Calculated properties

the aqueous cleavage of the Si-C bond of Si(CH3)3-CH3 (a cluster model of a low-k organosilicate) by acid hydrolysis with H3O⁺, 3 further explicit waters, etchant at 1 mol/L, dissociative path by B3LYP-D4/C-PCM (remark: this method missed its lab check; probably too high, as the hydronium must stay beside the bond) → Gibbs energy change at 25 °C on going from the structure at the foot of the ωB97M-V barrier to the one at its top 159.0 kJ/mol
gaseous AlCl2(OPh)⁻, doublet, anion of: dichloro(phenoxo)aluminium by ωB97X-D3(BJ) → distance between the central Al atom and a coordinating Cl atom 2.196 Å, distance between Al and O 1.769 Å, Cl–Al–Cl angle 107 deg, Cl–Al–O interatomic angle 108 deg
OH adsorbed on Si(111), with one H on each top Si atom, coverage 0.87 per nm², intact by r2SCAN+rVV10 (remark: a bond of the surface opens) → vacuum level shift upon adsorption 0.18 eV, unsigned net spin moment of the adsorbate by Hirshfeld population analysis 0.02 Bohr magnetons
a-SiO2 with a surface OH coverage of 4.1 per nm², HfCl4 adsorbed on a full inhibitor layer of pivalic acid (bound by tBuCOOH + OH* → C5H9O2* + H2O; 2.8 per nm²), less one molecule per cell,, 1.45 nm² surface unit cell, gas-phase pressure of 10 Pa by transition-state theory on optB88-vdW//r2SCAN+rVV10 (remark: not checked against measurements; one patch of a glass that a learned potential made; the slab has a lower form; with estimated vibrations) → log10 of the equilibrium fractional coverage by the intact molecule at 250 °C, ignoring reactions -1.3
V_OH defect (one H inside an O vacancy) in a-In-Ga-Zn-O with In:Ga:Zn = 5:1:6, H attached to In (1.81 Å) and a second In (2.19 Å), 2.65 Å from the closest O, charge state q = -1 by r2SCAN (remark: a learned potential made the glass; this method's wavenumbers just missed their lab check) → highest H vibrational frequency in the harmonic approximation 1508 cm^-1, Bader atomic charge of H -0.42 e
otherwise H-saturated Ge(001)(2×1), reaction Ge2H6(g) → GeH3* + GeH3* (dissociative adsorption) at the two atoms of one dimer (bare Ge and bare Ge), 2.56 nm² slab cell by RPBE//r2SCAN+rVV10 (remark: r2SCAN+rVV10 missed its lab check on barriers; other bonds change too; the product isn't quite the equation's) → energy barrier of the reverse step 0.75 eV
isolated neutral Sc–Zr atom pair, energies in the center-of-mass system, collision at zero impact parameter, lowest state found by scalar-relativistic MP2 (remark: not checked against measurements) → distance of closest approach at 30 eV 1.310 Å, distance of closest approach at 100 eV 1.046 Å, distance of closest approach at 300 eV 0.810 Å, distance of closest approach at 1000 eV 0.569 Å
wurtzite GaN with Sc on 50% of the cation sites, (0001) film at +3% biaxial strain, one quasi-random Ga24Sc24N48 cell, uniform polarization reversal through the layered hexagonal structure by r2SCAN → half the switched polarization along c 75.6 μC/cm²